Calculated properties

compound  space group  functional  volume [Å³ per atom]
Tl2HfCl4F2  C2/m  r2SCAN+rVV10  23.6
calcium ytterbium tantalum oxide (Ca2YbTaO6)  Pc  r2SCAN  12.9
TbErW2N6  C2/c  r2SCAN  14.8
thallium chromium protactinium oxide (TlCrPa2O8)  Cmmm  r2SCAN  13.7
TiMoCr4  F-43m  r2SCAN  13.1
Sc2ZrS  R3m  r2SCAN  21.3
potassium lanthanum neptunium sulfide (K2LaNpS4)  P2/m  r2SCAN+rVV10  27.9
intermetallic NbPt8  I4/mmm  r2SCAN  15.4
Ac2PH2Cl  P-3m1  r2SCAN  21.4
thallium praseodymium promethium sulfide (Tl2PrPmS4)  P2/m  r2SCAN+rVV10  27.7
intermetallic MgNb2Pt9  P4/mmm  r2SCAN  15.5
intermetallic CoNi3Pt4  I4/mmm  r2SCAN  13.2